According to DFT (PBE), ZrSiC2 in P63mc (-0.75% isotropic strain within the (0001) plane) has an out-of-plane strain normal to (0001) of 0.385 %. According to rev-vdW-DF2, ScGe2SbTe5 in P3m1 (-1.5% isotropic strain within the (0001) plane) has an out-of-plane strain normal to (0001) of 1.209 %.